Calculated properties

α-cristobalite SiO$_{2}$(101) surface with 4.9 single silanol groups per nm², Hf atom (in C2H7HfO3; bonded to 3 O, and to 2 O of the surface) of the adsorbed product of the step O-Hf(OMe)3* + H2O → O-Hf(OH)(OMe)2* + MeOH (earlier: Hf(OMe)4 monomer binds at O-H and loses OMe as MeOH), adsorbate coverage of 0.61 per nm² / PBEsol ΔSCF on r²SCAN+rVV10 geometries (remark: not checked against measurements; the product may have lower forms; less sure for a transition metal in a compound) / core-level Hf 4f7/2 binding-energy shift (relative to Hf bonded to 4 O in gaseous Hf(OMe)4) 0.84 eV
Si, tin–nitrogen complex (Sn$_\text{Si}$–N$_\text{i}$), charge 0, spin 1/2, about Cs symmetry, nucleus: Si with 4 Si at 2.29 to 2.36 Å, 2.29 Å from the atom with the most spin, mean of 2 alike / r²SCAN on HSE06 geometries (remark: sensitive to the k-mesh) / spin-up minus spin-down electron count in the atom's Voronoi cell 0.024 electrons
InGaZnO$_{4}$ with an amorphous structure, O atom (bonded to 1 In, 1 Ga and 1 Zn; 3.91 Å from the defect) at interstitial H (charge -1; as H on metal; nearest metals In at 1.9 Å, Zn at 2.1 Å, Ga at 2.1 Å, Zn at 2.3 Å and In at 3.1 Å) / LAK on r²SCAN geometries (remark: such values missed their lab check; a learned potential made the glass; usually not the lowest form at this charge) / ¹⁷O C_Q 5.44 MHz
two-atom system of uncharged S and Cr in free space, lowest-energy state found, zero impact parameter, as a function of c.m. collision energy / scalar-relativistic MP2 (remark: not checked against measurements) / distance of closest approach at 1 eV 1.605 Å / distance of closest approach at 3 eV 1.527 Å / distance of closest approach at 10 eV 1.368 Å / distance of closest approach at 30 eV 1.161 Å / distance of closest approach at 100 eV 0.901 Å / distance of closest approach at 300 eV 0.693 Å
short-circuited Pt(001)/PbTiO$_{3}$(001)/Pt(001) capacitor with a tetragonal P4mm film, 17 cation planes thick, ending in TiO2, fcc Pt strained to fit the film, abrupt single-domain model, with Sn in place of all the outermost cations at its top interface / LDA on r²SCAN+rVV10 geometries (remark: not checked against measurements) / up-polarity energy with respect to down polarity -1.69 J/m^2
beta-Ga$_{2}$O$_{3}$, antimony on the gallium site, charge +2, on the Ga site with 6 O at 1.94 to 2.07 Å, atom: O with 3 Ga at 1.93 to 2.19 Å and 1 Sb at 2.02 Å, 2.0 Å from the defect / r²SCAN ΔSCF (remark: such values missed their lab check) / oxygen 1s core-electron binding energy minus its value at the same site in the defect-free lattice 1.39 eV / O 1s core-level shift with respect to the site-averaged pristine bulk value 1.49 eV / O 1s initial-state CLS vs. the equivalent site in defect-free bulk 1.49 eV / final-state contribution to the O 1s core-level shift relative to the same site in the perfect crystal -0.10 eV
(010) YF$_{3}$ surface, reaction Y* + 3 F* + 2 NH3(g) → Y vacancy + YF3(NH3)2(g) at a top Y atom (originally bonded to 8 F), 1.66 nm² surface cell / rev-vdW-DF2//r²SCAN+rVV10 (remark: not checked against measurements) / energy change of the overall reaction per etched atom 3.32 eV
pristine W(110), tris(dimethylamino)silane adsorbed on a full inhibitor layer of butanethiol (bound by BuSH → C4H9* + S* + ½ H2; 2.7 per nm²), 1.48 nm² supercell / transition-state theory on rev-vdW-DF2//r²SCAN+rVV10 (remark: not checked against measurements; with estimated vibrations) / Arrhenius activation energy of molecular desorption at 250 °C 0.69 eV / log10 of the molecular desorption rate constant in s⁻¹ at 150 °C 10.1 / log10 of the molecular desorption rate constant in s⁻¹ at 250 °C 11.7 / log10 of the molecular desorption rate constant in s⁻¹ at 350 °C 12.7
H at the Σ3(112)[1-10] symmetric tilt GB in fcc Rh, interstitial solute, N/A = 1.41 nm⁻² / PBEsol + Landauer transport (remark: the same calculation in r2SCAN missed its lab check on pure metals' clean boundaries; may not be converged) / change in specific resistance relative to the clean grain boundary -0.004 fΩ m² / area-normalized resistance 0.382 fΩ m² / ⟨R⟩, average electron reflection probability 46.7 % / Landauer–Büttiker conductance per unit area 1.223 ×10¹⁵ S/m²
gaseous MoF2Cl2, name: dichlorodifluoromolybdenum / ωB97M-V//ωB97X-D3(BJ) / ground state multiplicity M 3
m-ZrO$_{2}$(-111) hydroxylated with 4.5 bridging OH nm⁻², tricarbonyl(trimethylenemethane)ruthenium adsorbed on a full inhibitor layer of 3-hexyne (bound by hexyne + H* → C6H11*; 3.0 per nm²), 10 Pa gas pressure, 1.33 nm² cell / transition-state theory on HSE06-D3(BJ)//r²SCAN+rVV10 (remark: not checked against measurements; with estimated vibrations) / log10 of the equilibrium fractional coverage by the intact molecule at 250 °C, ignoring reactions -10.3
a Si dangling bond (backed by two Si and one O) near the interface of HfO2 on Si(001), 0.4 Å into the Si from interface 1, the upper (001) face of Si against HfO2, total charge 0, reaction: Si• + H2O → Si-OH + H / RPBE (remark: one path at one site in one model; the released atom ends up bonded, not free; not checked against measurements) / formation energy of the initial state from the neutral dangling bond and gas-phase H$_{2}$O 0.43 eV / energy at the top of the minimum-energy path relative to the unreacted neutral dangling bond and isolated H$_{2}$O 1.52 eV / final-state energy, E$_{FS}$, with the bare neutral dangling bond and H$_{2}$O in the gas phase as the energy zero 0.06 eV
amorphous 1:2:1 indium-gallium-zinc oxide, O atom (bonded to 2 In and 1 Ga; 2.57 Å from the defect) at an O vacancy holding two H (charge 0; as two H on metals; the missing O was bonded to 1 In, 2 Ga and 1 Zn; nearest metals Ga at 1.8 Å, Ga at 2.1 Å, In at 2.1 Å, Zn at 2.6 Å and Zn at 3.6 Å) / HSE06 on r²SCAN geometries (remark: such values missed their lab check; a learned potential made the glass) / ¹⁷O C_Q 5.34 MHz
4H-SiC (space group No. 186), aluminum–vacancy complex (Al$_\text{Si}$–Vac$_\text{C}$), 4H polytype, charge -2, spin 1/2, on the hexagonal site of Si and the quasi-cubic site of C, about Cs symmetry, nucleus: C with 4 Si at 1.85 to 1.91 Å, 3.73 Å from the atom with the most spin, mean of 2 alike / DD-PBE0 on HSE06 geometries / isotropic ¹³C hyperfine coupling constant 2.55 MHz / dipolar ¹³C hyperfine coupling constant T (A∥ = a$_{iso}$ + 2T) 1.05 MHz / spin-up minus spin-down electron count in the atom's Voronoi cell 0.009 electrons
Al substituting for Sc at the asymmetric 35.4° grain boundary (1 -4 1)/(-11 -4 5) (Σ27) in L12 Al3Sc, antisites at 3.76 at./nm² in the lowest-energy distribution found / RPBE (remark: not checked against measurements) / mean segregation energy E$_{seg}$ per antisite atom referenced to a substitutional site in bulk Al$_{3}$Sc (negative = favorable) -1.00 eV
dissociative electron attachment to gas-phase SiFClI$_{2}$ yielding F⁻ and SiClI$_{2}$ / PBE0-D3(BJ)//ωB97X-D3(BJ) (remark: not checked against measurements) / 0 K thermochemical threshold energy 2.80 eV
NH-precovered Ir(111) (3.9 NH per nm²) with adsorbed N$_{2}$, surface cell area 1.03 nm² / rev-vdW-DF2 (remark: the layer rearranges into a lower form than its reference; the search may have missed a lower arrangement of the layer) / shortest N-Ir distance (adsorbate N, surface Ir) 1.91 Å / intramolecular N–N bond length of the adsorbed species 1.12 Å
the reaction SiHBr2* → SiBr2* + H* on Si-terminated tetragonal MoSi2(112) / r²SCAN+rVV10//rev-vdW-DF2 (remark: the same calculation in rev-vdW-DF2 missed its lab check) / activation energy from the adsorbed reactant 0.68 eV
ZnO (wurtzite), Mg content 58.3% of cation sites, zero pressure, single Mg$_{28}$Zn$_{20}$O$_{48}$ SQS realization, uniform (no nucleation or domain walls) switching through the layered hexagonal structure / DFT (PBEsol) (remark: the same calculation in r2SCAN+rVV10 missed its lab check; real films switch at far lower fields) / forward-switching intrinsic E$_{c}$, from the steepest gradient of the energy–polarization path 8.1 MV/cm / E$_{c}$,int from the path's maximum slope, backward direction 8.2 MV/cm
gaseous WO(OH)⁺, triplet, cation of: hydroxooxotungsten / ωB97X-D3(BJ) / W Hirshfeld charge 1.15 e / Hirshfeld charge on the terminal O atom bonded to the central W -0.18 e / Hirshfeld partial charge of the OH fragment 0.04 e / Hirshfeld N$_{α}$ − N$_{β}$ for the W atom 1.94 / Hirshfeld spin population on the terminal O atom bonded to the central W -0.02 / spin population (Hirshfeld) of the hydroxido ligand 0.08
wurtzite AlN with In on 8.33% of the cation sites, (0001) film at +3% biaxial strain, one quasi-random Al44In4N48 cell / DFT (r2SCAN) (remark: the same calculation in r2SCAN+rVV10 missed its lab check) / k_t² 13.2 %
gaseous dibromosilane (SiH2Br2), Si atom (bonded to 2 H and 2 Br), molecule in vacuo / PBEsol ΔSCF on r²SCAN+rVV10 geometries / Si 2p3/2 binding energy (referenced to the vacuum level, calibrated to one measured line) 108.44 eV / ΔBE(Si 2p3/2) vs. gas-phase SiH$_{4}$ (reference Si bonded to 4 H) 1.34 eV
monoclinic HfO$_{2}$ (space group No. 14), fluorine–hydrogen complex (F$_\text{i}$–H$_\text{i}$), charge -1, spin 1/2, about C1 symmetry, nucleus: Hf with 7 O at 2.04 to 2.25 Å, 3.52 Å from the atom with the most spin / hybrid DFT (HSE06) (remark: hardly checked against measurements for such a metal; this charge is never the stable one; the orbital term is left out, and may be large; the isotropic part lacks core polarization) / ¹⁷⁷Hf isotropic hyperfine parameter a$_{iso}$ 12.1 MHz / ¹⁷⁷Hf anisotropic hyperfine parameter b (A∥ = a + 2b) -0.40 MHz
gas-phase dissociative ionization e⁻ + MeC≡CMe → CH3CCCH2⁺ + H + 2 e⁻, parent molecule: 2-butyne / CCSD(T)//ωB97X-D3(BJ) / 0 K thermochemical threshold energy 11.77 eV
chlorine substituting for oxygen in amorphous indium gallium zinc oxide (In:Ga:Zn = 1:1:4), threefold O site in the pristine host, with Ga at 1.82 Å and Zn at 1.90 and 1.94 Å / DD-PBE0 (remark: a learned potential made the glass; not checked against measurements; one site in one model) / charge-state transition level (+/−) under the CBM 0.02 eV
pristine Ru(0001), reaction EtOH → C2H5O* + H* (by C-H scission; EtOH = ethanol), 1.01 nm² supercell / r²SCAN+rVV10 / C–H separation at the saddle point for the bond that breaks 1.52 Å / lower bound on ν$_{imag}$ of the transition state 980 cm⁻¹ / ΔZPE‡ relative to the separated reactants -0.14 eV
monoclinic As2Se3 (space group P21/c), In on As's site, on the 4e site with 3 Se neighbours at a mean 2.42 Å / hybrid DFT (HSE06) / nearest-neighbour In–Se distance, charge state 0 2.55 Å / In off-site displacement, q = 0 0.41 Å / nearest-neighbour In–Se distance, charge state -1 2.65 Å / In off-site displacement, q = -1 0.10 Å / nearest-neighbour In–Se distance, charge state -2 2.78 Å / In off-site displacement, q = -2 0.49 Å
β-Si$_{3}$N$_{4}$(10-10) surface terminated with 4.5 NH$_{2}$ and 4.5 NH per nm², band of the wag of NH2 bonded to Si (mixed with the motion of the slab's own bonds; Si-N stretch of NH2 bonded to Si; 6 modes per cell), cell area 1.3 nm² / HSE06-D3(BJ) (remark: not checked against measurements; less sure, as it couples to atoms that were held) / infrared intensity per cell for polarization perpendicular to the surface 190 km/mol
gas-phase dissociation HfCl3(NHMe)⁻ → HfCl2(NHMe)⁻ + Cl / ωB97M-V//ωB97X-D3(BJ) (remark: not checked against measurements) / dissociation energy D_0 5.08 eV
the reaction Mo(OH)Cl* → Mo(OH)* + Cl* on Mo/N-terminated β-Mo2N(001) / harmonic transition-state theory on RPBE//rev-vdW-DF2 / log₁₀ of the forward rate constant k$_{f}$ (s⁻¹) at 200 °C 7.7 / log₁₀ of the forward rate constant k$_{f}$ (s⁻¹) at 300 °C 8.8 / log₁₀ of the forward rate constant k$_{f}$ (s⁻¹) at 400 °C 9.6 / log10 of the backward rate constant in site⁻¹ s⁻¹ at 300 °C and unit coverages 9.8
single Ir atom on free-standing monolayer 1H-MoS$_{2}$ with a V_MoS6 vacancy complex (one Mo and its six S neighbours missing), at its landing site / r²SCAN+rVV10 (remark: this method missed its lab check) / distance of the atom from the monolayer mid-plane 0.00 Å
CH$_{3}$CHNCH$_{3}$(a) → CH$_{3}$CNCH$_{3}$(a) + H(a) on NiAl(110)-Al/Ni / RPBE//rev-vdW-DF2 (remark: not checked against measurements) / reaction energy at infinite separation of the adsorbed species 0.37 eV